Computed values

Q: What does r²SCAN0 give for orthorhombic SrLaAgS$_{2}$Te [Cmcm]?
A: The calculated widest gap in the density of states around E$_{F}$ is 2.872 eV and the calculated gap between the highest occupied and lowest unoccupied levels is 2.872 eV.

Task: estimate the hybrid DFT (HSE06) result for a (100) slab of TaGa$_{2}$Al (about 11 Å thick ({110} on the underlying tetragonal axes), with In for the outermost Al).
Answer: electronic density of states near the Fermi level (within about 0.2 eV) 0.309 states/eV per atom

Q: What does DFT (LDA) give for Cd substituting for Zn in Mo3Zn [Pm-3n] (1 in 8)?
A: The electronic density of states near the Fermi level (within about 0.4 eV) is 0.701 states/eV per atom.

Q: What does hybrid DFT (HSE06) give for a neutral Al vacancy (site 1 of 5) in Al5NAs4 [Cm] (30-atom cell, from the pure elements) (remark: doubtful: it includes the strain energy of another functional's geometry)?
A: The E$_{f}$ is 4.37 eV.

Q: What does r²SCAN+D3(BJ) give for hafnium-site lanthanum (site 2 of 2) in trigonal Hf$_{2}$TaSnS$_{8}$ [P3m1] (1 in 8)?
A: The electronic density of states near the Fermi level (within about 0.4 eV) is 0.264 states/eV per atom.

Task: estimate the hybrid DFT (HSE06) result for trigonal CdZn$_{3}$Se$_{3}$Te (11-20) [P3m1] (4.1 Å film).
Answer: electron affinity (EA) 3.01 eV

Task: estimate the DFT (r2SCAN) result for trigonal Cs$_{3}$Cl$_{2}$Br (10-10) [P-3m1] (12.8 Å film).
Answer: ionization energy 5.31 eV

Q: What does hybrid DFT (HSE06) give for LiMgAs [F-43m]?
A: The polycrystalline shear modulus in the Voigt-Reuss-Hill approximation is 39.93 GPa, the modulus of elasticity (Hill average) is 94.92 GPa, the elastic modulus C$_{11}$ is 102.2 GPa, the elastic modulus C$_{12}$ is 25.10 GPa, the elastic modulus C$_{44}$ is 40.90 GPa and the ν$_{H}$ is 0.189.

Q: What does DFT (r2SCAN) give for a neutral copper vacancy defect (next to 2 Al and 10 Cu) in cubic Cu$_{7}$Al [Fm-3m] (32-atom cell)?
A: The electronic density of states near the Fermi level (within about 0.4 eV) is 0.285 states/eV per atom.

Q: What does HISS give for cubic Ir$_{8}$Al$_{7}$Co [Fd-3m] (far pair)?
A: The electronic density of states near the Fermi level (within about 0.4 eV) is 0.079 states/eV per atom, the spin polarization near the Fermi level is 3.86 %, the total magnetization of the cell is 5.57 Bohr magnetons and the largest local magnetic moment (spin contribution) is 2.473 Bohr magnetons.

Task: estimate the DFT (r2SCAN) result for tin-site antimony in cubic V$_{6}$SnGe [Pm-3] (1 in 4).
Answer: a-axis length 4.836 Å, average nearest-neighbor distance at the 12-coordinate dopant site 2.723 Å and lattice volume change on a per-atom basis -0.174 %

Q: What does MS-B86bl give for tetragonal CuZrP$_{2}$ (1 0 0) [P4/nmm] (7.1 Å film) (remark: doubtful: it includes the strain energy of another functional's geometry)?
A: The surface energy per unit area is 1.32 J/m².

Task: estimate the DFT-PBEsol result for a neutral niobium vacancy defect (site 4 of 6) in orthorhombic Nb$_{13}$Au$_{3}$ [Pmmm] (32-atom cell).
Answer: electronic density of states near the Fermi level (within about 0.4 eV) 1.051 states/eV per atom

Q: What does DFT (r2SCAN) give for gallium-site cadmium (site 1 of 3) in orthorhombic Mg$_{2}$PdGa$_{8}$ [Cmmm] (1 in 24)?
A: The substitution energy is 0.06 eV.

Q: What does DFT-PBEsol give for a neutral La-on-Tl antisite defect (La_Tl) (site 1 of 2) in Tl2LaRbI6 [R3] (30-atom cell)?
A: The calculated widest gap in the density of states around E$_{F}$ is 2.380 eV and the calculated gap between the highest occupied and lowest unoccupied levels is 0.000 eV.

Q: What does DFT (r2SCAN) give for orthorhombic Mn$_{2}$Pt$_{5}$Zn (1 0 0) [Pbam] (10.9 Å film)?
A: The electronic density of states near the Fermi level (within about 0.2 eV) is 0.544 states/eV per atom, the spin polarization near the Fermi level is -5.17 % and the largest local magnetic moment (spin contribution) is 4.348 Bohr magnetons.

Task: estimate the r²SCAN+D3(BJ) result for trigonal Hf$_{2}$TiSe$_{6}$ [P-31m].
Answer: formation energy per atom -1.47 eV atom⁻¹

Task: estimate the hybrid DFT (HSE06) result for the neutral carbon interstitial in rhombohedral Y$_{8}$PSe$_{4}$S$_{3}$ [R-3m] (32-atom cell, from the pure elements) (remark: doubtful: it includes the strain energy of another functional's geometry).
Answer: E$_{f}$ 2.41 eV

Task: estimate the DFT-PBEsol result for trigonal TaAlN$_{2}$ (11-20) [P3m1] (9.3 Å film).
Answer: surface energy per unit area 1.33 J/m²

Q: What does hybrid DFT (HSE06) give for monoclinic Ca$_{3}$PdZn$_{8}$ (1 0 0) [C2/m] (4.4 Å film)?
A: The E$_{vac}$ − E$_{F}$ is 3.31 eV.

Q: What does hybrid DFT (HSE06) give for a neutral Ba vacancy (next to 2 N and 1 P) in Ba6PN2 [P-1] (36-atom cell, from the pure elements) (remark: doubtful: it includes the strain energy of another functional's geometry)?
A: The E$_{f}$ is 1.10 eV.

Task: estimate the hybrid DFT (HSE06) result for cubic Mg$_{6}$Ga$_{2}$N (1 1 1) [Fm-3m] (5.0 Å film) (remark: doubtful).
Answer: electronic density of states near the Fermi level (within about 0.2 eV) 0.386 states/eV per atom

Task: estimate the PET-OMat-S (machine-learned potential) result for tetragonal Fe$_{3}$Al$_{5}$ [P4/mmm].
Answer: lowest zone-center optical phonon frequency (negative if imaginary) 131.9 cm⁻¹

Task: estimate the r²SCAN+SOC result for Nb substituting for Zr (6-fold site) in Zr3AlN2 [P63/mmc] (1 in 24).
Answer: electronic density of states near the Fermi level (within about 0.4 eV) 0.403 states/eV per atom

Task: estimate the hybrid DFT (HSE06) result for orthorhombic YB$_{2}$C [Pbam].
Answer: calculated VBM–CBM gap 0.00 eV

Q: What does r²SCAN+rVV10 give for vanadium-site titanium (15-fold site) in hexagonal V$_{5}$Si$_{3}$ (pentavanadium trisilicide) [P6$_{3}$/mcm] (1 in 20) (remark: doubtful: it includes the strain energy of another functional's geometry)?
A: The substitution energy is -0.57 eV.

Task: estimate the hybrid DFT (HSE06) result for ZrTiCSe [P63mc].
Answer: electronic density of states near the Fermi level (within about 0.4 eV) 0.214 states/eV per atom

Task: estimate the DFT (r2SCAN) result for monoclinic In$_{4}$S$_{3}$Se$_{3}$ [C2].
Answer: volume 24.1 Å³ per atom

Task: estimate the BEEF-vdW result for 4H(a)-tantalum diselenide.
Answer: electronic density of states near the Fermi level (within about 0.4 eV) 0.663 states/eV per atom

Task: estimate the DFT (LDA) result for a neutral native cesium interstitial in tetragonal CsMg$_{4}$PAs$_{2}$ [P4/mmm] (32-atom cell, from the pure elements) (remark: doubtful: it includes the strain energy of another functional's geometry).
Answer: E$_{f}$ 2.27 eV

Q: What does hybrid DFT (HSE06) give for silver-site cadmium in rhombohedral AgInSe$_{2}$ (silver indium selenide) [R-3m] (1 in 7) (remark: doubtful: it includes the strain energy of another functional's geometry)?
A: The substitution energy is -0.98 eV.

Q: What does r²SCAN+rVV10 give for selenium-site bismuth in monoclinic Ni$_{3}$Se$_{4}$O$_{10}$Cl$_{2}$ [C2/m] (1 in 8) (remark: not the ground state; doubtful: it includes the strain energy of another functional's geometry)?
A: The substitution energy is 0.32 eV.